DFT results

When the surface reaction CH3_ads → CH2_ads + H_ads on single-crystal Cu(111) is calculated with rev-vdW-DF2, the carbon-hydrogen distance in the activated complex (bond being broken) is 2.09 Å, the abs(ν_imag) at the TS, rigid slab is 73 cm-1, the Bader charge on the adsorbate in the transition state (net) is -0.55 e and the zero-point energy correction to the forward activation energy is -0.16 eV.

We ran r2SCAN with semicore states on an O atom (bonded to 1 In and 3 Zn at 1.93 to 2.25 Å) in In-Zn-O in the amorphous phase (In:Zn at. ratio 1:1) (pristine structure from quench run 3) (remark: such values missed their lab check; a learned potential made the glass) and found that its ¹⁷O quadrupole coupling constant (C_Q) is 2.55 MHz.

When the aqueous cleavage of the Si-C bond of Si(OH)3-C2H5 (a cluster model of a low-k film, as made or after a plasma) by F⁻ (3 further explicit waters, etchant at 1 mol/L, associative path) is calculated with B3LYP-D4/C-PCM (remark: this method missed its lab check), the G(top) − G(bottom) at 25 °C for the two points that set the ωB97M-V barrier is 195.6 kJ/mol.

When the reaction SiMe2(NMe2)2 → C6H17N2Si* + H* (by C-H scission; SiMe2(NMe2)2 = bis(dimethylamino)dimethylsilane) on bare Pt(111) (1.07 nm² cell) is calculated with rev-vdW-DF2//r2SCAN+rVV10 (remark: not checked against measurements; its electronic state is in doubt), the reaction energy from the separated reactants to the adsorbed products is -1.84 eV.

We ran r2SCAN+rVV10 on one Ar atom on free-standing graphene with a 21.8° tilt boundary of pentagons and heptagons (at the top of the permeation barrier) (remark: bonds of the sheet break open) and found that its frozen-sheet ν̃_harm of the highest guest mode is 553 cm-1, its 2nd highest harmonic vibrational frequency of the guest (sheet fixed) is 339 cm-1 and its imaginary wavenumber of the unstable mode along the path with the membrane kept stationary is 163 cm-1.

When the aqueous cleavage of the Si-O bond of SiF2-O in the ring SiF2O(SiH2O)4 (a cluster model of SiO2) by acid hydrolysis with H3O⁺ (3 additional explicit water molecules, 1 M etchant, associative mechanism) is calculated with ωB97M-V/C-PCM//B3LYP-D4 (remark: this method missed its lab check; probably too high, as the hydronium must stay beside the bond), the free energy of the pre-reaction complex with respect to the isolated reactants at 25 °C is 44.4 kJ/mol, the G_rel of the 1st TS (forming Si–O bond, 25 °C, zero at separated reactants) is 79.4 kJ/mol, the relative free energy ΔG of the adduct IM1 at 25 °C (separated reactants taken as zero) is 72.8 kJ/mol, the Gibbs energy ΔG of transition state 2 (transfer of hydrogen) relative to the infinitely separated reactants at 25 °C is 91.4 kJ/mol, the G_rel of intermediate 2 (adduct, 25 °C, reference: reactants at infinite separation) is 88.7 kJ/mol and the ΔG‡ for H transfer via TS3 measured from the separated reactants at 25 °C is 90.3 kJ/mol.

When the reaction O-H* + Ti(OiPr)4 → O-Ti(OiPr)3* + iPrOH (first ligand exchange) on amorphous Ta2O5 surface with an OH density of 4.7 nm⁻² (1.27 nm² surface cell) is calculated with HSE06-D3(BJ)//r2SCAN+rVV10 (remark: r2SCAN+rVV10 missed its lab check on barriers; one patch of a glass that a learned potential made), the ΔE‡ (from the adsorbed state) is 0.71 eV, the ΔE‡ measured from the infinitely separated reactants is -1.65 eV, the reverse reaction barrier relative to the adsorbed product state is 0.47 eV and the ΔE‡_overall, largest rise from any state to a subsequent one, desorption step included is 1.15 eV.

When In in place of one W atom 5.1 Å below the Si-terminated tetragonal WSi2(112) surface is calculated with rev-vdW-DF2 (remark: this method missed its lab check on pure metals), the ΔE_sub (In from InH3(g) − 3/2 H2(g), W to W(s)) is 1.93 eV.

When the asymmetric 90° grain boundary (1 -1 0)/(0 0 -1) in D023 Al3Zr is calculated with r2SCAN (remark: not checked against measurements), the GBE is 1.02 J m-2.

We ran r2SCAN-D4//ωB97X-D3(BJ) on the gas-phase dissociative ionization e⁻ + Ga(MeCp)Me2 → Ga(MeCp)Me⁺ + CH3 + 2 e⁻ (remark: not checked against measurements) and found that its thermochemical threshold at 0 K is 8.25 eV.

When ScBe5 in P6/mmm, #191 is calculated with r2SCAN, the cell length a is 4.530 Å and the length of lattice vector c is 3.515 Å. In the lab, ScBe5 (P6/mmm) shows a = 4.55, c = 3.5 Å (CaCu5 type).

When Al(CH3)2F adsorbed on Al-terminated Al3Ta(110) is calculated with optB88-vdW//rev-vdW-DF2 (remark: the same calculation in rev-vdW-DF2 missed its lab check on binding energies), the harmonic Gibbs free energy of adsorption at 10 Pa and 200 °C is -0.12 eV, the harmonic Gibbs free energy of adsorption at 10 Pa and 300 °C is 0.16 eV and the harmonic Gibbs free energy of adsorption at 10 Pa and 400 °C is 0.45 eV.

When the gas-phase dissociative electron attachment e⁻ + TiCl(OMe) → TiCl⁻ + OCH3 is calculated with B2GP-PLYP-D3(BJ)//ωB97X-D3(BJ) (remark: not checked against measurements), the thermochemical threshold at 0 K is 3.82 eV.

We ran LAK on r2SCAN geometries on an O atom (bonded to 1 In and 3 Zn; 3.82 Å from the defect) at interstitial H (charge -1; as H on metal; nearest metals Zn at 1.6 Å, Zn at 1.7 Å, Zn at 3.0 Å, Ga at 3.1 Å and Zn at 3.2 Å) in amorphous InGaZnO4 (remark: such values missed their lab check; a learned potential made the glass; usually not the lowest form at this charge) and found that its ¹⁷O quadrupole coupling constant (C_Q) is 3.52 MHz.

When the reaction O-H* + MoO2Cl2 → O-MoO2Cl* + HCl (first ligand exchange) on 4H-SiC(0001), with one OH on each top Si atom (0.98 nm² cell) is calculated with r2SCAN+rVV10 (remark: not checked against measurements; on the hexagonally stacked one of this polytype's two terraces), the precursor-state adsorption energy before reaction (negative = bound) is -0.45 eV, the net reaction energy including product desorption, from separated reactants to separated products is -0.32 eV, the energy of reaction from isolated reactants to isolated products, at the best site identified is -0.40 eV, the energy of reaction from isolated reactants to adsorbed products, before any product desorbs is -0.66 eV and the E_des of the gaseous product is 0.34 eV.

When a (001)-oriented TiO2/SnO2 superlattice in the rutile structure (1 and 1 cation planes in turn, stress-free, space group Cmm2, the ideal rutile cell's axes a ≤ b) is calculated with PBEsol (remark: the same calculation in PBEsol on the r2SCAN+rVV10 structure missed its lab check), the ε∞ along a is 5.31, the ε∞ (E ∥ b) is 5.31 and the high-frequency dielectric constant along c is 6.13.

When an O vacancy near the interface of SiO2 on GaN(1-100) (2.2 Å into the amorphous SiO2 from interface 2, at a site bonded to 2 Si) is calculated with HSE06 (remark: one site in one model; a metastable level; this method missed its lab check; includes rebonding), the ET,vert(+1→0) − EV(GaN) is 2.64 eV, the reorganization energy in the final charge state, q = +1 → 0 is 1.71 eV, the ET,vert(0→+1) − EV(GaN) is -0.11 eV, the reorganization energy in the final charge state, q = 0 → +1 is 1.05 eV and the configuration-coordinate difference ΔQ between the +1 and 0 charge states is 2.7 amu^½ Å.

When the isolated neutral Hg–Bi diatomic system (lowest electronic state found, classical scattering, repulsive part of the potential, vs. center-of-mass energy) is calculated with scalar-relativistic ωB97M-V (remark: not checked against measurements), the σm at 100 eV is 6.33 Å², the σm at 300 eV is 4.25 Å², the σm at 1000 eV is 2.52 Å² and the σm at 3000 eV is 1.44 Å².

When polar o-Hf0.5Zr0.5O2 co-doped with cation-site Nb (12.5%) and anion-site N (6.25%) (zero pressure, single Hf14Zr14Nb4O60N4 SQS realization, uniform (no nucleation or domain walls) switching via Pbcm with through-plane O displacement past the cations) is calculated with r2SCAN+rVV10, the volume per cation site at the transition state is 32.65 Å3 and the calculated electronic band gap (at the transition state) is 3.07 eV.

We ran LDA on Sc-doped, O-deficient Pca2_1 Hf0.5Zr0.5O2 with Sc on 6.25% of cation sites and O vacancies on 1.56% (charge-compensating) plus 1.56% (uncompensated) of the O sites (zero external stress, single Hf15Zr15Sc2O62 SQS cell, concerted ferroelectric switching via tetragonal geometry) (remark: the same calculation in r2SCAN+rVV10 missed its lab check; real films switch at far lower fields) and found that its intrinsic Ec from the steepest slope of the path (forward) is 10.6 MV/cm and its intrinsic switching field from the maximum slope of the energy path, backward is 9.3 MV/cm.

When an O atom (bonded to 2 In, 1 Ga and 1 Zn; 2.67 Å from the defect) at an O vacancy holding two H (charge +2; as one H on metal and a hydroxyl; the missing O was bonded to 4 In; nearest metals In at 2.0 Å, In at 2.2 Å, In at 2.3 Å, In at 2.5 Å and Ga at 3.5 Å) in a-InGaZnO (In:Ga:Zn = 3:1:2) is calculated with r2SCAN (remark: not checked against measurements; a learned potential made the glass; includes a lasting rearrangement of the glass; without the cell's charged background, about 0.2 eV higher per unit of positive charge; with the core hole its sign may differ), the O 1s XPS binding energy shift (initial-state approximation) referenced to the mean of all O sites in the defect-free film is 0.08 eV and the initial-state O 1s core-level binding energy shift relative to the same atom in the defect-free structure is 0.01 eV.

When an Ir(110) substrate with a pseudomorphic Ni coating is calculated with r2SCAN+rVV10 (remark: this method missed its lab check on wetting; two layers have merged into one denser, buckled layer), the incremental formation energy per atom of layer 3 vs. unstrained bulk metal is 0.10 eV.

We ran scalar-relativistic PBE0 on the isolated neutral Br–Ta diatomic system (most stable electronic state found, E = 0 for the dissociated atoms) (remark: not checked against measurements) and found that its interaction energy at a separation of 0.8 Å is 519.9 eV, its interaction energy at a separation of 0.9 Å is 321.4 eV and its interaction energy at a separation of 1 Å is 203.2 eV.

When L21 Ni2ScAl (cell and coordinates from the r²SCAN meta-GGA) is calculated with HSE06 + Boltzmann transport with a constant relaxation time (remark: the same calculation in r2SCAN missed its lab check on Hall coefficients for a constant mean free path), the ordinary Hall effect (OHE) coefficient at 295 K (weak field, negative for electrons) is 0.801 ×10⁻¹⁰ m³/C.